Simulation summary

When the breakup of surface-bound SiBr2Cl into an adsorbed SiBr2 fragment and one chlorine adatom on the scandium/silicon-terminated (010) face of ScSi (c the shortest axis, b the longest) is calculated with rev-vdW-DF2 (remark: the barrier may be too low, as DFT didn't follow the whole path), the TS Cl···Si distance (bond cleavage) is 2.58 Å, the ν‡ (magnitude of the imaginary frequency, fixed slab) is 17 cm-1, the net QTAIM charge on the adsorbate in the transition state is -1.22 e and the ZPE difference between transition state and initial state is -0.01 eV.